First-principles data

Formula, Space group, System, Functional, Remark, Result
a bilayer of H-WSTe (Te-W-S from the bottom) on WSe2 sliding from AbA BcB to AbA CaC stacking, -, "sites lettered from the bottom, anions in capitals, strained to a common lattice", optB86b-vdW, not checked against measurements; sensitive to the choice of valence shells, interlayer binding energy (in AbA CaC stacking) 25.27 meV/Å²; sliding barrier (out of AbA CaC stacking) 19.20 meV per unit cell; sliding barrier per area (out of AbA CaC stacking) 2.011 meV/Å²; sliding barrier (out of AbA BcB stacking) 11.48 meV per unit cell; peak interlayer shear stress (out of AbA CaC stacking) 501 MPa
IrAl, Pm-3m, "free-standing 1.48 nm thick (110) film, 7 atomic layers", r²SCAN, -, relaxed interlayer spacing (layers 1 and 2 from the top) 2.141 Å; relaxed interlayer spacing (layers 2 and 3 from the top) 2.109 Å; relaxed interlayer spacing (layers 3 and 4 from the top) 2.112 Å
Ir_6 cluster on monolayer MoS2, -, unreacted with the surface, PBEsol, the same calculation in r2SCAN+rVV10 missed its lab check, energy of the heaped or upright form less the flat-lying form -0.45 eV
O3 on CH3-passivated amorphous SiO2 with 4.1 Si-bound CH3 groups per square nanometre, -, "coverage 0.69 per nm², reacted: split into CH3O (with CH3 from the surface, unbound) and O2 (on C and Si), 1 O-O bond opened", HSE06-D3//r2SCAN+rVV10, "not checked against measurements; one small patch, and a learned potential made the glass; other products may be lower", reactive adsorption energy from the gas (negative if exothermic) -5.45 eV
InGaZnO4 in a low-density amorphous state at 4.75 g/cm³, -, "In atom (bonded to 5 O at 2.05 to 2.20 Å), quenched sample no. 5, free of defects", r2SCAN with semicore states, "such values missed their lab check, which had only other elements; a learned potential made the glass", quadrupole coupling C_Q of ¹¹⁵In 244 MHz
amorphous Al2O3 with a surface OH density of 7.2 nm⁻², -, "Co atom (bonded to 7 C) of intact adsorbed CoCp(CO)2, coverage = 0.90/nm2", PBEsol ΔSCF on r2SCAN+rVV10 geometries, "not checked against measurements; one small patch, and a learned potential made the glass; the surface is metastable, as it has a lower form; less sure for a transition metal in a compound", core-level Co 2p3/2 binding-energy shift (relative to Co bonded to 7 C in gaseous CoCp(CO)2) 0.07 eV
bcc columbium, -, "Ga-vacancy complex (Ga_Nb–V_Nb), most stable configuration on the diffusion path", RPBE, the same calculation in PBEsol missed its lab check, relaxation volume -11.0 Å³
an isolated pair of neutral Na and Cd atoms, -, "lowest electronic state found, relative to the separate atoms", scalar-relativistic MP2, not checked against measurements, interaction energy (3 Å apart) 0.072 eV
reaction cyclo[CH2CH2CH2CH2CH2]* → cyclo[CH2CH2CH2CH2CH]* + H* on N-terminated ε-TaN(10-11), -, -, optB88-vdW//rev-vdW-DF2, not checked against measurements, reaction energy (each species adsorbed separately) -1.00 eV
A-type lanthanum sesquioxide, -, Ce at the La position (Ce_La), G₀W₀@r2SCAN + r2SCAN relaxation energies, less sure for a partly filled d or f shell; r2SCAN misplaces the host's 4f levels; the host's gap may be too narrow; a doubtful quasiparticle; not converged with the cell's size; not checked against measurements, transition level above valence band (+1/0) 2.88 eV
gaseous BaF2⁺, -, "doublet, cation of: barium difluoride", ωB97X-D3(BJ), -, Ba-F distance (center to ligand) 2.328 Å; F-Ba-F angle 49 degrees
"hydroxylated monoclinic ZrO2(-111), with 4.5 bridging OH per nm²", -, "reaction Ru(tmm)(CO)3 → Ru(tmm)(CO)2* + CO (Ru(tmm)(CO)3 = tricarbonyl(trimethylenemethane)ruthenium) at a full inhibitor layer of butylphosphonic acid (bound by BuPO3H2 + OH* → PC4H10O3* + H2O; 4.5 per nm²), less one molecule per cell,, 1.33 nm² cell", optB88-vdW//r2SCAN+rVV10, "not checked against measurements; a surface atom is drawn up, over an unknown barrier; from a constrained structure, not a true saddle; the reference layer relaxed to a lower form", "transition-state energy (relative to the separated reactants) 5.48 eV; activation barrier (from the adsorbed state) 6.25 eV; shift of the transition-state energy by the inhibitor (inhibited less uninhibited surface, each at its best site) 4.84 eV"
O on N's site in free-standing monolayer h-BN, -, -, rev-vdW-DF2, the conduction band edge is a weakly bound state; such values missed their lab check, transition level below conduction band (+1/0) 1.25 eV
Ag-doped Σ13 (431)[-111] symmetric tilt grain boundary in bcc Mo, -, areal solute density 1/1.01 nm⁻², PBEsol, only its sign in r2SCAN was checked against measurements, Rice-Wang change in the work of separation per solute atom (negative if embrittling) (solute at its most stable site on either fracture surface) -1.48 eV
gas-phase reaction ZrF3Cl → ZrF2Cl + F, -, -, a collision-limit estimate on ωB97M(2)//PBE0-D3(BJ), not checked against measurements, log10 of an upper bound on the high-pressure rate constant in s⁻¹ (200 °C) -53.3; log10 of an upper bound on the high-pressure rate constant in s⁻¹ (300 °C) -41.0; log10 of an upper bound on the high-pressure rate constant in s⁻¹ (400 °C) -32.3
amorphous Ga-Zn oxide (Ga:Zn = 1:1), -, "O atom (bonded to 2 Ga and 2 Zn; 3.32 Å from the defect) at interstitial H (charge +1; as a hydroxyl; nearest metals Ga at 2.2 Å, Zn at 2.4 Å, Zn at 2.5 Å, Zn at 2.6 Å and Ga at 2.7 Å)", LAK on r2SCAN geometries, such values missed their lab check; a learned potential made the glass, quadrupole coupling C_Q of ¹⁷O 2.17 MHz